First-principles data

formula & space group & functional & lowest optical phonon at the zone centre (negative if imaginary) [cm⁻¹] \\
\hline
TiCo6Sn6 & P6/mmm & SevenNet-0 (machine-learned potential) & -60.55 \\